Computed values

Formula; Symmetry; Case; Functional; Remark; Result
bare amorphous InGaZnO4; -; one impact of a neutral 25 eV H atom, incident along the normal, aimed at a point 0.1 Å from the highest In atom, on a line that passes 1.69 Å from O at the top and 0.10 Å from In 1.2 Å below the top, slab at 0 K, at the moment of the greatest force on the projectile; DFT (r2SCAN); "not checked against measurements; the pseudopotentials make the closest collision's repulsion too high; one trajectory, not a mean; a learned potential made the glass"; potential energy (relative to the slab at rest and the projectile far away) 24.65 eV
monoclinic hafnium oxide; -; osmium incorporated on the hafnium sublattice (Os_Hf), charge 0, spin 1, about C1 symmetry, nucleus: Os with 6 O at 1.94 to 2.17 Å, part of the defect and with the most spin; r²SCAN on HSE06 geometries; -; net spin on the atom (in its Voronoi cell) 1.469 electrons
Si(111), with one OH on each top Si atom; -; etch step (*Si)3Si(OH) + H2O(g) → (*Si)2Si(OH)2 + *SiH (H2O breaking the Si-Si back bond), 1.15 nm² cell; r²SCAN+rVV10; -; "length of the new Si-O bond in the product 1.67 Å; length of the new Si-H bond in the product 1.49 Å"
dissociation of adsorbed CH3CH2CH2CH3 into adsorbed CH3CH2CH2CH2 and H on Ir(100); -; -; RPBE//rev-vdW-DF2; the reactant is unbound in this method, so this means little; activation barrier from the adsorbed reactant 0.60 eV
β-Si3N4 (0001) with surface densities of 6.0 F and 6.0 NH per square nanometre; -; one impact of a neutral 25 eV Ar atom, along the normal, straight-in line passing 0.15 Å from H (z = +0.7 Å) and 0.52 Å from N (z = −0.2 Å), z from the top, slab at 0 K; RPBE on r²SCAN geometries; "not checked against measurements; the slab is thin for this impact; one trajectory, not a mean"; lasting energy change (of the relaxed slab and whatever left it, at rest, over the untouched slab and the free projectile) 1.99 eV
freestanding ZnO thin film with (10-10) orientation and 6 cation layers derived from the wurtzite structure (P63mc); -; 2×1 cell with bare faces: 1 Be substituted for Zn, 34 Å² cell, dopant layer = outermost cation layer; r²SCAN on r²SCAN+rVV10 geometries; the same calculation in r2SCAN+rVV10 missed its lab check; segregation energy from the film's middle (negative if favorable) -0.357 eV per Be
gaseous InMe(OH); -; name: hydroxo(methyl)indium; binary-encounter-Bethe (BEB) theory on G0W0 levels//ωB97X-D3(BJ); not checked against measurements; electron energy at the peak of the ionization cross section 78 eV
hexagonal lanthanum oxide; P-3m1; complex formed by nitrogen incorporated on the oxygen sublattice and a vacancy on the lanthanum sublattice (N_O–V_La), charge -3, spin 1/2, on the O site with 6 La at a mean 2.73 Å, about C1 symmetry, nucleus: O with 3 La at 2.28 to 2.31 Å, 3.44 Å from the atom with the most spin, mean of 2 alike; DD-PBE0 on HSE06 geometries; -; "isotropic ¹⁷O hyperfine coupling a -1.96 MHz; axial ¹⁷O hyperfine coupling b (A∥ = a + 2b) -1.51 MHz; net spin on the atom (in its Voronoi cell) 0.010 electrons"
interstitial metal atom, Hf, in a-SiN:H with hydrogen concentration of 20 at.%; -; defect charge +3, E_F at mid-gap, mean over cells (lowest-energy site in each); DFT (r2SCAN); "not checked against measurements; the glass is a bond-switching model; the guest binds to a flaw of the glass in some cells"; "solution energy (against bulk Hf) 2.92 eV; solution energy (against a free Hf atom) -3.45 eV"
In-Zn-O in the amorphous phase (In:Zn at. ratio 1:2); -; mean spectrum of 8 random O atoms, pristine structure from quench run 6, 1 eV line broadening, absolute energy scale set by the measured peak of ZnO; LAK with a full core hole on r²SCAN geometries; "not checked against measurements; a learned potential made the glass"; "peak cross-section of the O K-edge absorption (1st of 2 peaks) 0.89 Mb; peak cross-section of the O K-edge absorption (2nd of 2 peaks) 0.77 Mb"
diamond (carbon); -; oxygen-vacancy complex (O_C–V_C), total magnetization (μB): 0 for q = +2, 1 for q = +1; HISS; "may be a broken-symmetry spin state; such values missed their lab check"; "vertical emission energy if radiative (electron capture at charge +2) 5.72 eV; vertical photoionization energy (electron release from charge +1) 5.99 eV; vertical photoionization energy (hole release from charge +2) 0.30 eV"
Ga-Zn-O in the amorphous phase (Ga:Zn at. ratio 2:1); -; "O atom (bonded to 3 Ga; 3.09 Å from the defect) at an O vacancy holding one H (charge +1; as H on metal; the missing O was bonded to 3 Ga; nearest metals Ga at 1.8 Å, Ga at 1.9 Å, Ga at 2.9 Å, Ga at 3.5 Å and Zn at 3.5 Å)"; HSE06 on r²SCAN geometries; "such values missed their lab check; a learned potential made the glass"; quadrupole coupling C_Q of ¹⁷O 5.69 MHz
Mo(110) without adsorbates; -; one impact of a neutral 5 eV Cl atom, incident at 90° to the surface plane, undeflected path 0.87 and 0.84 Å from Mo atoms at the top and 2.1 Å below it, respectively, target temperature 0 K, depth increasing inward from the highest host atom; r²SCAN molecular dynamics; one trajectory, not a mean; "depth of the projectile (at 72.8 fs) -2.06 Å; depth of the projectile (at 177 fs) -2.64 Å; depth of the projectile (at 299.5 fs) -2.47 Å; depth of the projectile (at 415.9 fs) -2.68 Å; depth of the projectile (at 612.8 fs) -2.37 Å"
(101)-oriented alpha-cristobalite SiO2 with a silanol number of 4.9 OH/nm2 (all single silanols); -; "reaction O-InMe2* + tBuOH → O-InMe(OtBu)* + CH4 (co-reactant's ligand exchange; following O-H* + InMe3 → O-InMe2* + CH4; the grafted In is bonded to one O and one OH of the surface), slab area 1.63 nm² per cell"; transition-state theory on r²SCAN+rVV10; this method missed its lab check on barriers; "log10 of the rate constant of crossing the barrier in s⁻¹ (from the adsorbed state, 100 °C) -1.6; log10 of the rate constant of crossing the barrier in s⁻¹ (from the adsorbed state, 200 °C) 1.5; log10 of the rate constant of crossing the barrier in s⁻¹ (from the adsorbed state, 300 °C) 3.6; log10 of the rate constant of crossing the barrier in s⁻¹ (from the adsorbed state, 400 °C) 5.1"
amorphous 1:4:1 indium-gallium-zinc oxide; -; "Ga atom (bonded to 4 O; to 5 O without the defect; 2.97 Å from the defect) at interstitial H (charge +1; as a hydroxyl; nearest metals Ga at 2.4 Å, In at 2.8 Å, Ga at 2.8 Å, Ga at 3.0 Å and In at 3.1 Å)"; DFT (r2SCAN); "such values missed their lab check; a learned potential made the glass; the sign means little, as η is near 1"; "quadrupole coupling C_Q of ⁷¹Ga 14.9 MHz; field-gradient asymmetry η 0.90"
an O vacancy in amorphous In-Sn-Zn oxide (In:Sn:Zn = 1:1:1); -; Fermi level at the conduction band minimum, against ½O2; hybrid DFT (HSE06); "a learned potential made the glass; not checked against measurements"; standard deviation over sites of the formation energy (charge +2) 0.81 eV
first transition state in the aqueous cleavage of the Si-Si bond of Si(OH)3-Si(OH)3 (a cluster model of silicon) by OH⁻; -; "3 further explicit waters, etchant at 1 mol/L, associative path; at this point: Si-O forms"; B3LYP-D4/C-PCM; -; "Si-Si distance (bond to the leaving group) 2.349 Å; magnitude of the imaginary frequency 142 cm-1; Si-O distance (forming bond) 2.414 Å; angle between the forming bond and the bond to the leaving group 81 degrees"
In-Zn-O in the amorphous phase (In:Zn at. ratio 5:1); -; "O atom (bonded to 4 In; 3.11 Å from the defect) at interstitial H (charge +1; as a hydroxyl; nearest metals Zn at 2.4 Å, In at 2.6 Å, Zn at 2.7 Å, In at 2.7 Å and In at 2.8 Å)"; HSE06 on r²SCAN geometries; "such values missed their lab check; a learned potential made the glass"; quadrupole coupling C_Q of ¹⁷O 3.79 MHz
In-Zn-O in the amorphous phase (In:Zn at. ratio 1:5); -; "Zn atom (bonded to 4 O; 2.99 Å from the defect) at interstitial H (charge -1; as a hydroxyl; nearest metals Zn at 2.4 Å, Zn at 2.5 Å, Zn at 2.7 Å, Zn at 2.8 Å and Zn at 2.8 Å)"; DFT (r2SCAN); "not checked against measurements; a learned potential made the glass; it may ionize in a larger cell; metals trap two of the electrons, and in HSE06 such forms are almost never as stable as charge +1; without the cell's charged background, about 0.2 eV higher per unit of positive charge; with the core hole its sign may differ"; "initial-state Zn 1s binding-energy shift (relative to its element's mean in the defect-free film) -0.35 eV; initial-state Zn 1s binding-energy shift (relative to the same atom without the defect) -0.10 eV"
ordered Hf0.5Zr0.5O2; Pc; complex formed by lanthanum incorporated on the zirconium sublattice and nitrogen incorporated on the oxygen sublattice (La_Zr–N_O), chemically ordered alloy, most stable configuration at every charge state; hybrid DFT (HSE06); "the supercell may bias an open shell's anisotropy; not checked against measurements"; "slope of the formation energy with tensile biaxial strain in the (001) plane (charge +1, Fermi level at the valence band top) -294 meV/%; slope of the formation energy with tensile strain under uniaxial stress along [100] (charge +1, Fermi level at the valence band top) -136 meV/%"
gallium nitride; -; complex formed by fluorine incorporated on the nitrogen sublattice and scandium incorporated on the gallium sublattice (F_N–Sc_Ga), total magnetization (μB): 1 for q = +1, 0 for q = 0; HSE06 + one-dimensional multiphonon theory; "one charge is never the lowest (negative U); it has rearranged away from the named sites; from an extrapolated curve; such values missed their lab check badly, and real capture can be far faster"; "direct multiphonon capture cross-section at 300 K (hole capture at charge 0) 6.2e-19 cm²; direct multiphonon capture cross-section at 150 K (hole capture at charge 0) 5e-20 cm²; direct multiphonon capture cross-section at 450 K (hole capture at charge 0) 3.6e-18 cm²; direct multiphonon capture coefficient at 300 K (hole capture at charge 0) 6.2e-12 cm³/s; activation energy of the capture cross-section near 300 K (hole capture at charge 0) 0.11 eV"
alpha-Al2O3; R-3c; Tc on Al's site, charge -1, spin 1/2, about C3 symmetry, nucleus: Tc with 6 O at 2.07 to 2.10 Å, part of the defect and with the most spin; r²SCAN on HSE06 geometries; "transition-metal guests' couplings missed their lab check; the orbital term is left out, and may be large"; "isotropic ⁹⁹Tc hyperfine coupling a -385 MHz; axial ⁹⁹Tc hyperfine coupling b (A∥ = a + 2b) 90.9 MHz"
bixbyite indium oxide; -; manganese incorporated on the indium sublattice (Mn_In), In site, CN = 6 (O), d_avg = 2.19 Å, M = 3 μB (q = +1), 4 μB (q = 0), metastable at q = +1; DD-r²SCAN; -; "transition level above valence band (+1/0) 1.79 eV; transition level below conduction band (+1/0) 1.73 eV"
CO-precovered (3.6 nm⁻²), Si-terminated CoSi2(111) with adsorbed SiHI2; -; cell cross-section 1.12 nm^2; rev-vdW-DF2; -; "shortest bond from adsorbate Si to surface Co 2.25 Å; shortest bond from adsorbate Si to surface Si 2.75 Å; shortest bond from adsorbate I to surface Si 3.02 Å; longest I-Si bond length within the adsorbate 2.60 Å; Si-H bond length within the adsorbate 1.50 Å"